Calculated properties

Formula, System, Functional, Remark, Result
SO2 adsorbed on hydroxylated α-quartz SiO2(0001) with 9.7 geminal OH groups per nm², "coverage 0.70 × 10¹⁴ cm⁻², molecular state", r2SCAN+rVV10, -, surface deformation energy 0.24 eV; E_def(adsorbate) 0.01 eV; ΔE_int of the deformed adsorbate and slab -0.62 eV; change in nonlocal dispersion energy on adsorption -0.15 eV; change in zero-point energy upon adsorption 0.04 eV; highest harmonic wavenumber of the adsorbate 1327 cm^-1
aluminum arsenide (AlAs), "P atom occupying an As lattice site (PAs), 1 × 10²⁰ neutral defects per cubic centimeter", r2SCAN + T-matrix and Boltzmann transport, this method missed its lab check, reduction in lattice thermal conductivity at room temperature 36 %; defect contribution to the thermal resistivity at room temperature 5.7 m K/kW